First-principles data

Task: estimate the r²SCAN+rVV10 with HSE06 band edges result for an InTe(110)/CuAlTe2(110) Schottky contact (remark: this method failed a lab check: a barrier's change between two metals on one substrate).
Answer: electron barrier height 1.39 eV and hole barrier height 0.720 eV

Task: estimate the r²SCAN+rVV10 with HSE06 band edges result for a film of Au(001) on SrSnO3(001).
Answer: electron barrier height 0.867 eV

Q: What does r²SCAN+rVV10 give for a film of Ir(001) on Bi2O3(−101) (remark: this method failed a lab check: a work of adhesion's change between two substrates)?
A: The interfacial cleavage energy is 1.60 J/m2, the interfacial work of adhesion (bounded above by 2γ of the metal) is 1.60 J/m2 and the contact angle (CA) is 123 deg.

Task: estimate the r2SCAN result for Fe3Co7 (C2/m).
Answer: bulk modulus B0 201 GPa

Q: What does r²SCAN+rVV10 give for Fm-3m Ag(110) on R-3m RbLuS2(10-14) (remark: this method failed a lab check: work of separation)?
A: The work of separation (WoS) is 0.860 J/m2.

Q: What does r²SCAN+rVV10 with HSE06 band edges give for As2S3(010) deposited on CaMg2As2(0001)?
A: The Ev(As2S3) - Ev(CaMg2As2) is -1.54 eV and the Ec(As2S3) - Ec(CaMg2As2) is -0.675 eV.

Task: estimate the r²SCAN+rVV10 result for a Na2Te(110)/InP(110) junction.
Answer: work of separation (WoS) 0.493 J/m2, shortest nearest-neighbour distance across the interface 2.80 Å and interface dipole (ID) -1.12 eV

Task: estimate the r²SCAN+rVV10 with HSE06 band edges result for LiC(112) deposited on BaF2(111).
Answer: Ev(LiC) - Ev(BaF2) 3.41 eV and Ec(LiC) - Ec(BaF2) -0.779 eV

Q: What does HSE06+SOC give for the Ge/ZnS1−xSex (x = 0.9375) heterojunction, pseudomorphic on GaAs(110)?
A: The Ev(Ge) - Ev(ZnS0.0625Se0.9375) is 1.58 eV, the calculated band gap of Ge is 0.711 eV and the calculated band gap of ZnS0.0625Se0.9375 is 2.33 eV.

Task: estimate the r²SCAN+rVV10 result for P42/mnm IrO2(100) on Pnma TiSi(001).
Answer: work of separation (WoS) 3.90 J/m2, shortest nearest-neighbour distance across the interface 1.70 Å and work function difference (IrO2 minus TiSi) 2.31 eV

Q: What does r²SCAN+rVV10 with HSE06 band edges give for I-42d AgInS2(101) on P212121 BaSiO3(001)?
A: The Ev(AgInS2) - Ev(BaSiO3) is 2.37 eV and the Ec(AgInS2) - Ec(BaSiO3) is -2.64 eV.

Task: estimate the r²SCAN+rVV10 result for Fm-3m Pt(110) on P-43m Cu3TaTe4(110) (remark: this method failed a lab check: work of separation).
Answer: work of separation (WoS) 2.57 J/m2